{"formula": "bixbyite In2O3", "sg": "Ia-3", "case": "Mg on In's site next to Mo on In's site, charge +1, spin 1/2, on the In site with 6 O at a mean 2.18 Å and the In site with 6 O at a mean 2.19 Å, about C1 symmetry, nucleus: In with 6 O at 2.10 to 2.39 Å, 3.39 Å from the atom with the most spin", "xc": "r2SCAN on HSE06 geometries", "¹¹⁵In nuclear quadrupole coupling constant [MHz]": -97.3, "atomic spin population (Voronoi partitioning) [electrons]": 0.003}